First-principles data

AuAsO4 (space group C2/c) was studied in r2SCAN meta-GGA, where its shear modulus equals 16 GPa and its Young's modulus equals 40 GPa.
Within r2SCAN meta-GGA, the (11-2) surface of YNiO3 (space group Pnma) is found to have a surface energy of 1.5 J/m².
Within r2SCAN meta-GGA, CeMg2Ni9 (space group R-3m) is found to have a shear modulus of 69 GPa and a Young's modulus of 180 GPa.
Within r2SCAN meta-GGA, ZrCuP2 (space group P4/nmm) is found to have a formation energy of -0.9 eV per atom.